DFT results

* rock-salt SnTe (Fm-3m): r²SCAN lattice constant a 6.369 Å, density 6.333 g/cm³, mean distance to the nearest neighbour 3.184 Å, mean distance from Te to its 6 nearest neighbours 3.184 Å; vs expt.: a = 6.327 Å (β, cubic), density = 6410 kg/m³, or 6.41 g/cm³ (rock salt, 300 K)
* trigonal Cd5ZnSe4Te2 (P3m1), Cl at the Se position (Cl_Se) (site 2 of 4), on 1 of 16 sublattice sites: r²SCAN lattice constant a 4.433 Å, lattice constant c 21.47 Å, mean distance from the doped site to its 4 nearest neighbours 3.105 Å, change in volume per atom 1.931 %
* rhombohedral PbRu2TiO6 (R3), Ga at the Pb position (Ga_Pb), on 1 of 4 sublattice sites: r²SCAN lattice constant a 5.245 Å, lattice constant c 14.61 Å, mean distance from the doped site to its 3 nearest neighbours 1.922 Å, change in volume per atom -1.250 %
* MgSiO3 post-perovskite (Cmcm): r²SCAN lattice constant a 2.684 Å, lattice constant b 9.080 Å, lattice constant c 6.650 Å